r²SCAN predicts that Cu substituting for Al at the Σ7 (321)[-111] symmetric tilt grain boundary in CsCl-type RuAl (substituting for Al 1.3 Å from the boundary plane, one solute atom per 1.00 nm²) (remark: not checked against measurements) has a segregation energy from a substitutional site in bulk RuAl (negative if bound) of -0.42 eV.